At the r2SCAN+D3(BJ) level, KNa2SbS4 (I-42m) (remark: doubtful: it includes the strain energy of another functional's geometry) shows an E_form of -1.1 eV/atom.